Simulation summary

When an Ag dopant on an Al site in w-aluminium nitride (charge +1, spin 3/2, about C3v symmetry, nucleus: N with 4 Al at 1.87 to 1.90 Å, 4.8 Å from the atom with the most spin, mean of 6 alike) is calculated with HSE06 hybrid DFT, the principal ¹⁴N hyperfine value (smallest in size) is 0.12 MHz, the principal ¹⁴N hyperfine value (middle in size) is 0.12 MHz, the principal ¹⁴N hyperfine value (largest in size) is 2.06 MHz and the core-polarization part of the isotropic ¹⁴N hyperfine coupling is -0.60 MHz.